Within RPBE, a neutral vacant tin site (Va_Sn) in Na4SnO4 [P-1] (supercell of 36 atoms) is found to have a theoretical largest energy gap near the Fermi level of 1.307 eV and a theoretical energy gap between occupied and unoccupied states of 0.219 eV.